We ran DFT-r2SCAN on Rb2Os3TaO12 (R-3m) and found that its me* in the ab plane is 7.6 m_0 and its c-axis electron effective mass is 24 m_0.